Cu3 P2 Y1 in P-3m1, Zn_Cu defect (7-fold site), 16.7% Zn doping by vdW-DF3-opt2 -> average DOS within approximately ±0.4 eV of the Fermi level 0.245 states/eV per atom
Ga1 Se2 Te1 Y4 in P2/m, Sn_Ga defect, 1/4 substitution by PBEsol -> average DOS within approximately ±0.4 eV of the Fermi level 0.395 states/eV per atom
O4 Ti1 V1 (110) in C2221, slab thickness = 4.6 Å by WC -> CBM depth below vacuum 5.07 eV
Sc2NbZn in P4/mmm, (110) surface, 4.3 Å film by BLYP -> vacuum work function 2.45 eV